Within r2SCAN+rVV10, Cs2HgSnSe4 (space group C2/c) is found to have an elongation of the equilibrium morphology of 1.01, an ECS flatness of 1.32, a percentage of total facet area from the dominant form in the equilibrium morphology of 21 %, a weighted surface energy γ̄ (Wulff shape) of 0.27 J/m2, an E_f of a 5 nm nanoparticle of -0.833 eV per atom and a sphericity Ψ of the equilibrium particle shape of 0.92.
Within DFT (r2SCAN), InW17As2 (space group #107) is found to have an elongation of the equilibrium morphology of 1, an ECS flatness of 11.93, a percentage of total facet area from the dominant form in the equilibrium morphology of 86 %, a weighted surface energy γ̄ (Wulff shape) of 0.56 J/m2 and a sphericity Ψ of the equilibrium particle shape of 0.40.
TlTa4Hf16C16Sb8 (space group #160) was studied in r2SCAN+rVV10, where its elongation of the equilibrium morphology equals 1, its ECS flatness equals 7.81, its percentage of total facet area from the dominant form in the equilibrium morphology equals 77 %, its weighted surface energy γ̄ (Wulff shape) equals 0.45 J/m2, its E_f of a 5 nm nanoparticle equals -0.727 eV per atom and its sphericity Ψ of the equilibrium particle shape equals 0.48.
Within r2SCAN+rVV10, InAsTe3 (space group #11) is found to have an elongation of the equilibrium morphology of 1.09, an ECS flatness of 2.04, a percentage of total facet area from the dominant form in the equilibrium morphology of 43 %, a weighted surface energy γ̄ (Wulff shape) of 0.28 J/m2, an E_f of a 5 nm nanoparticle of -0.118 eV per atom and a sphericity Ψ of the equilibrium particle shape of 0.84.
Within DFT (r2SCAN), Nb4Ta26CsS4 (space group #139) is found to have an elongation of the equilibrium morphology of 1, an ECS flatness of 7.17, a percentage of total facet area from the dominant form in the equilibrium morphology of 80 %, a weighted surface energy γ̄ (Wulff shape) of 0.63 J/m2, an E_f of a 5 nm nanoparticle of -0.127 eV per atom and a sphericity Ψ of the equilibrium particle shape of 0.52.
Bi2MnHo6 (space group #189) was studied in DFT (r2SCAN), where its elongation of the equilibrium morphology equals 1.24, its ECS flatness equals 1, its percentage of total facet area from the dominant form in the equilibrium morphology equals 44 %, its weighted surface energy γ̄ (Wulff shape) equals 1.00 J/m2, its sphericity Ψ of the equilibrium particle shape equals 0.95 and its area fraction of {0001} facets in the Wulff shape equals 7 %.
Within DFT (r2SCAN), HfY3N4 (space group #65) is found to have an elongation of the equilibrium morphology of 1.03, an ECS flatness of 1.01, a percentage of total facet area from the dominant form in the equilibrium morphology of 67 %, a weighted surface energy γ̄ (Wulff shape) of 1.24 J/m2, an E_f of a 5 nm nanoparticle of -1.812 eV per atom and a sphericity Ψ of the equilibrium particle shape of 0.81.
W17Ta5GeSb (space group #99) was studied in DFT (r2SCAN), where its elongation of the equilibrium morphology equals 1, its ECS flatness equals 1.04, its percentage of total facet area from the dominant form in the equilibrium morphology equals 21 %, its weighted surface energy γ̄ (Wulff shape) equals 2.93 J/m2, its E_f of a 5 nm nanoparticle equals 0.438 eV per atom and its sphericity Ψ of the equilibrium particle shape equals 0.96.